Computed values

We ran PET-OMAD-S (machine-learned potential) on SnGeSeTe (space group R3m, no. 160) and found that its bulk modulus B is 40 GPa.

When GeC7 (space group P-43m, no. 215) is calculated with PBEsol, the bulk modulus B is 335 GPa.